{"compound": "gaseous MeCHO", "system": "name: acetaldehyde", "method": "G0W0@ωB97X-D3(BJ)//ωB97X-D3(BJ)", "remark": "not checked against measurements", "binding energy of occupied level 8 (counted from the highest, with levels of like energy grouped) [eV]": 24.6, "binding energy of occupied level 9 (counted from the highest, with levels of like energy grouped) [eV]": 32.5}
{"compound": "gaseous SnFI", "system": "name: fluoroiodotin", "method": "G0W0@ωB97X-D3(BJ)//ωB97X-D3(BJ)", "remark": "not checked against measurements", "binding energy of occupied level 8 (counted from the highest, with levels of like energy grouped) [eV]": 34.8}